First-principles data

Pt2GeSi (P21) was studied in PBEsol, where its computed VBM–CBM gap equals 0.0 eV.
Within r2SCAN, the (11-20) surface of AgInSn (P3m1) (6.9 Å film) is found to have an electronic density of states near the Fermi level (within about 0.2 eV) of 0.305 states/eV per atom.
Within PBEsol, TiZrPbSnO6 (R3m, rhombohedral) is found to have a largest normal-mode wavenumber at the simulation cell's Brillouin-zone center of 793.4 cm^-1, a directionally averaged hole effective mass (harmonic mean) of 0.696 m0, a Hill shear modulus of 41.96 GPa, an E_Hill of 113.7 GPa, an elastic stiffness constant C11 of 232.5 GPa and an elastic stiffness constant C12 of 115.8 GPa.
Within rVV10, a two-dimensional (2D) nanosheet of silicon monophosphide (C2/m, monoclinic) (2 layers) is found to have a nearest-neighbor distance averaged over all atoms of 2.291 Å, a separation of the outermost nuclei along the surface normal of 11.51 Å and an average interlayer distance d of 6.800 Å.